Simulation summary

- (010)-oriented PdNiGe2 surface in #26, d_slab = 5.9 Å: PET-OMat-S (machine-learned potential) surface formation energy 1.3 J m-2
- (11-20)-oriented Li4SSe surface in #166, d_slab = 8.3 Å: LDA (remark: doubtful: it includes the strain energy of another functional's geometry) surface formation energy 0.6 J m-2